Calculated properties

HfSiO$_4$ (hafnium silicate) [I4$_1$/amd], La$_\text{Hf}$ center, charge +1, spin 1, about C1 symmetry, nucleus: Si with 4 O at 1.60 to 1.65 Å, 1.65 Å from the atom with the most spin, mean of 2 alike by PBEsol on HSE06 geometries (remark: the defect's images may have set the spin's place) → local spin population from Voronoi analysis -0.005 electrons